| Crystal | Space group | Case | Theory | Result |
|---|---|---|---|---|
| Zr2TaNbO8F2 | P2 | +0.75% biaxial strain in the (001) plane | r²SCAN+D3(BJ)-ATM | energy relative to the unstrained cell 1.518 meV/atom; mean in-plane stress, positive in tension 2.403 GPa |
| cubic calcium hexafluorozirconate | - | ε_biax = +2.4% in the (001) plane | rMS-RPBEl | volume 21.4 Å³/atom |
| TiZrZn2 | Fm-3m, No. 225 | - | SOGGA | density of states within about 0.2 eV of the Fermi level 0.337 states/eV per atom; shear modulus (Hill average) 53.37 GPa; Young's modulus (Hill average) 140.1 GPa; elastic constant C11 154.8 GPa; elastic constant C12 109.9 GPa; elastic constant C44 94.14 GPa |
| Nb4Ge3Sn | Pm, No. 6 | - | PBEsol | volume 18.7 Å³/atom |